Crystal  Space group  Method  Remark  ΔEf [eV/atom]  measured
Nb5Al  Cmmm  HSE  doubtful: it includes the strain energy of another functional's geometry  -0.2  -
RuAs₄  P1̄  HSE  -  -0.3  -
Rb₂OsO₂F₄  C2/m  r2SCAN+D3(BJ)-ATM  -  -2.3  -
FrLuSe₂  P6₃/mmc  r2SCAN+SOC  -  -1.9  -
Ni₃Zn₃Al  R3̄m  GGA-PBEsol  -  -0.3  -
TiV3C4  Pm-3m  r²SCAN  -  -0.7  -
Cd₄Al  Immm  SevenNet-l3i5 (machine-learned potential)  doubtful: it relaxed to a cell whose proportions differ from the given one's by over 8%  0.1  -
Ba₄PI₅  C2/m  LDA  doubtful: it includes the strain energy of another functional's geometry  -1.9  -
monoclinic barium carbonate  P2₁/m  r²SCAN  -  -2.5  BaCO3 (witherite, Pnma): formation enthalpy = -1216.3 kJ/mol (298 K)
Sc5SbBi4  Immm  r2SCAN+rVV10  -  -0.9  -
HfRh2Ga  I4/mmm  GGA-PBEsol  -  -0.9  -
NbNi₂In  Fm3̄m  PET-OMat-S (machine-learned potential)  -  -0.2  -
Sr₄CoCuAg₂N₂  I4/mmm  HSE  -  -0.3  -
VIr₂Ni₂  C2/m  r2SCAN+rVV10  -  -0.3  -
In4AlBi3Sb2  C2  LDA  doubtful: it includes the strain energy of another functional's geometry  0.0  -
Sn₂HfTe₆  C2/m  PET-MAD-S 1.6 (machine-learned potential)  doubtful: it includes the strain energy of another functional's geometry  -0.4  -
LaPdZnGe₂  I4̄m2  r2SCAN+SOC  -  -0.8  -
Cs₂KInI₄  P2/m  r2SCAN+rVV10  -  -1.6  -
CdPb₃TeSSe₂  Amm2  SevenNet-0 (machine-learned potential)  -  -0.5  -
BaSrBeAs₂  Cmc2₁  PET-OMAD-S (machine-learned potential)  -  -0.9  -
TaAu₃Al₂  P4/mmm  GGA-PBEsol  -  -0.3  -
Zr₄Fe₂Ni₂Bi₃Sb  C2  HSE  -  -0.4  -
zircon-type scandium(III) phosphate  -  SCAN+rVV10  -  -3.3  -
Cd3S2Se  R3m  GGA-PBEsol  -  -0.6  -
Ga₄CO₄  I4̄  SCAN  -  -1.5  -
PdNiSi₂  P4/mmm  MS-PBEl  doubtful: it includes the strain energy of another functional's geometry  -0.3  -
BaTaN3  Cmcm  GGA-PBEsol  -  -0.9  -
CuCoP  F4̄3m  RPA@PBEsol  doubtful: it includes the strain energy of another functional's geometry  -0.1  -
InSc₃Ag₂  P4/mmm  TPSS  -  -0.3  -
In5B2Sb3As4  R3m  OFR2  doubtful: it includes the strain energy of another functional's geometry  0.1  -
Ag₄TiGeS₆  P1  HSE  -  -0.5  -
Ba₃Al₂MoO₉  P3̄m1  r2SCAN+D3(BJ)-ATM  -  -3.0  -